Simulation summary

compound; space group; method; smallest direct gap of the r2SCAN band structure underlying the model [eV]
HgZn3O4; C2; DFT-r2SCAN; 1.12
In2(NO2)Cl5; Amm2; DFT-r2SCAN; 2.93